DFT results

- SnMn₃Ca₃O₈ in R3̄m: HSE06 hybrid DFT largest atomic moment 4.33 μB, magnetisation 0.00 T, lead of parallel spins over the best other order -16 meV per magnetic atom
- ZnLi₂GeSe₂S₂ in C2: HSE06 hybrid DFT computed least direct gap 3.46 eV, computed band gap with spin-orbit coupling 3.25 eV
- CoY₃I₃ in I4₁32, nonmagnetic calculation: r2SCAN+rVV10 density 5.57 g/cm³, cohesive energy 4.16 eV/atom, states at Fermi level 0.532 per eV per atom
- MgSr₂SbO₅F in Pc: r2SCAN meta-GGA volume 12.9 Å³/atom
- PrCeF₆ in P321: r2SCAN meta-GGA density 6.19 g/cm³, energy above competing phases 1 meV/atom
- La₃PbSb₄Se₄S₈ in Pm: r2SCAN+rVV10 volume 24.9 Å³/atom
- (010) SnCs₂F₄ surface in Cmcm: r2SCAN meta-GGA (remark: about 1.2 eV less on a face of like energy) semilocal ionisation energy 4.55 eV, semilocal electron affinity 2.38 eV
- MoSnGdI₇O₂₄ in P1: r2SCAN+rVV10 formation energy -0.90 eV/atom
- BiLu₃S₆ in C2/m: r2SCAN+rVV10 magnetic moment 0.00 μB/atom
- Pt8Zn in I4/mmm, (100) surface: r2SCAN meta-GGA surface energy 1.95 J/m2
- ZnTlCsB₂O₅ in P2₁/c: r2SCAN meta-GGA formation energy -2.06 eV/atom
- Bi₂Ho₂Sr₉Se₉ in C2/m: r2SCAN meta-GGA volume 30.9 Å³/atom